First-principles data

| compound | case | method | remark | binding energy of occupied level 25 (counted from the highest, with levels of like energy grouped) [eV] | binding energy of occupied level 26 (counted from the highest, with levels of like energy grouped) [eV] | binding energy of occupied level 27 (counted from the highest, with levels of like energy grouped) [eV] | binding energy of occupied level 28 (counted from the highest, with levels of like energy grouped) [eV] | binding energy of occupied level 29 (counted from the highest, with levels of like energy grouped) [eV] | binding energy of occupied level 30 (counted from the highest, with levels of like energy grouped) [eV] |
|---|---|---|---|---|---|---|---|---|---|
| gaseous Ir(C5Me5)(cod) | name: (1,5-cyclooctadiene)(pentamethylcyclopentadienyl)iridium | G0W0@ωB97X-D3(BJ)//ωB97X-D3(BJ) | not checked against measurements | 18.8 | 20.1 | 20.7 | 21.4 | 22.8 | 23.2 |